In(101)/B-type pentoxide-type Ta2O5(110) / r2SCAN+rVV10 / interface distance d_int 2.25 Å
Pd3Ti on top of HfO2 / r²SCAN (remark: a learned potential made the glass) / vacuum work function of the separated metal slab 4.219 eV / rigid work of separation 2.007 J m-2
R-3m PtCoO2(0001) on I41/amd ThCl4(100) / r2SCAN+rVV10 (remark: this method failed a lab check: work of separation) / interfacial work of separation 0.56 J m-2
P6_3mc AlN(11-20)/Im-3m Nb(100) stack / r2SCAN+rVV10 (remark: this method missed its lab check) / film's static dielectric constant along the surface normal 7.86
Ia-3 Gd2O3(110) on Ia-3 Pr2O3(110) / r2SCAN+rVV10 with HSE06 band edges (remark: 4f levels left out) / band offset VBM(Gd2O3) − VBM(Pr2O3) -0.06 eV / band offset CBM(Gd2O3) − CBM(Pr2O3) 0.28 eV
Fm-3m NdSe(100) on F-43m TmNiSb(110) / r2SCAN+rVV10 with HSE06 band edges (remark: this method failed a lab check: a barrier's change between two metals on one substrate; 4f levels left out) / ΦBn 0.41 eV / ΦBp -0.03 eV
P6_3/mmc Pt2B(10-10)/P4/nmm NdSF(001) stack / r2SCAN+rVV10 / minimum atom–atom distance between film and substrate 1.93 Å / interface dipole potential step ΔV 0.64 eV
vertical TeO2/HfNBr heterostructure of monolayers / r2SCAN+rVV10 / interlayer binding energy 14.46 meV Å⁻² / vertical distance between the layers 3.156 Å / potential step due to the interface dipole 0.028 eV
crystalline Mo3ZrN4 on amorphous HfO2 with 2 O/nm² between them / r2SCAN with HSE06 band edges (remark: a learned potential made the glass; doubtful) / ΦBp 3.641 eV
interface between LaPd3 and 4H-SiC(0001) / r2SCAN with HSE06 band edges (remark: this method failed its lab check) / ΦBn 1.03 eV / ΦBp 2.11 eV
I-42d CdSnP2(101)/I-42d ZnGeAs2(101), lattice match 3 / r2SCAN+rVV10 with dielectric-dependent hybrid r2SCAN band edges (remark: not checked against measurements) / band offset VBM(CdSnP2) − VBM(ZnGeAs2) -0.44 eV / band offset CBM(CdSnP2) − CBM(ZnGeAs2) -0.13 eV
largely disordered La3Mo on top of Al2O3 / r2SCAN with HSE06 band edges (remark: a learned potential made the glass; doubtful) / ΦBp 5.104 eV